First-principles data

Calculations on the reaction Si-O-H* + LaCp3 → Si-O-La(C5H5)2* + CpH (next cycle's ligand exchange; following O-H* + SiCl4 → O-SiCl3* + HCl and then O-SiCl3* + H2O → O-SiCl2(OH)* + HCl and then O-SiCl2(OH)* + H2O → O-SiCl(OH)2* + HCl and then O-SiCl(OH)2* + H2O → O-Si(OH)3* + HCl; the grafted Si is bonded to one O of the surface) on α-cristobalite SiO2(101) with a single-silanol density of 4.9 nm⁻² (1.63 nm² surface cell) with r2SCAN+rVV10 yield a length of the new La-O bond in the product of 2.18 Å.